double perovskite HfLa<sub>2</sub>MgO<sub>6</sub>, N<sub>O</sub> (site 1 of 3), sublattice concentration 1/24 by r2SCAN meta-GGA → energy of substitution 5.56 eV